## gaseous SiPhCl3, name: trichloro(phenyl)silane
binary-encounter-Bethe (BEB) theory on Hartree-Fock orbitals with an ωB97M-V threshold results
remark: this method missed its lab check
peak value of the total electron ionisation cross-section Q_ion: 23.1 Å²

## non-crystalline In–Ga–Zn oxide with [In]:[Ga]:[Zn] = 5:1:6, O atom (bonded to 4 Zn; 3.13 Å from the defect) at an O vacancy (charge 0; the missing O was bonded to 2 In and 2 Zn; nearest metals In at 1.6 Å, In at 1.9 Å, Zn at 2.3 Å, Zn at 2.7 Å and Zn at 2.9 Å)
DFT-r2SCAN results
remark: not checked against measurements; a learned potential made the glass; with the core hole its sign may differ
initial-state oxygen 1s core-electron binding energy minus its mean value in the film without defects: -0.25 eV
initial-state chemical shift of the O 1s XPS binding energy from the same atom's defect-free value: 0.13 eV

## diamond-cubic germanium, substitutional Hg impurity, at the measured lattice, charge 0, spin 1, about C3v symmetry, nucleus: Ge with 4 Ge at 2.44 to 2.46 Å, 4.01 Å from the atom with the most spin, mean of 6 alike
DD-PBE0 on HSE06 geometries results
remark: the ground state is unsure; probably depends on the cell's size; sensitive to the k-mesh; the isotropic part lacks core polarization
⁷³Ge Fermi contact hyperfine interaction: -0.63 MHz
⁷³Ge dipolar hyperfine constant T (A∥ = a_iso + 2T): -0.88 MHz

## Si vacancy near the Si₃N₄/Si(111) interface, 4.6 Å from interface 1 into the Si, bonded to 4 Si atoms
HISS results
remark: one site in one model; shallow levels aren't counted; a nearby site is lower; a lower state of another sort isn't counted
charge state of lowest formation energy with E_F at the silicon valence band edge: 1 e
stable charge state at the Si CBM: -1 e